{"formula": "silver copper aluminum telluride (AgCuAl2Te4)", "sg": "I-42m", "xc": "HSE06 hybrid DFT", "formation energy [eV atom⁻¹]": -0.48}
{"formula": "Heusler MgNi2In", "sg": "Fm-3m", "xc": "r²SCAN+rVV10", "formation energy [eV atom⁻¹]": -0.18}
{"formula": "bismuth indium sulfide (BiInS3)", "sg": "P2_1/m", "xc": "HSE06 hybrid DFT", "remark": "doubtful: it includes the strain energy of another functional's geometry", "formation energy [eV atom⁻¹]": -0.50}
{"formula": "Mg2Y3Sc", "sg": "P4/mmm", "xc": "MS-PBEl", "formation energy [eV atom⁻¹]": -0.05}
{"formula": "hafnium titanium zirconium nitride (Hf2Ti3ZrN6)", "sg": "P-3m1", "xc": "r²SCAN+rVV10", "formation energy [eV atom⁻¹]": -1.98}
{"formula": "calcium magnesium selenide (Ca2MgSe3)", "sg": "P-3m1", "xc": "WC", "formation energy [eV atom⁻¹]": -1.79}
{"formula": "V-Ti-Rh compound VTiRh6", "sg": "P4/mmm", "xc": "optB86b-vdW", "formation energy [eV atom⁻¹]": -0.52}
{"formula": "Ga3In2SbAs4", "sg": "R3m", "xc": "r2SCAN meta-GGA", "formation energy [eV atom⁻¹]": -0.32}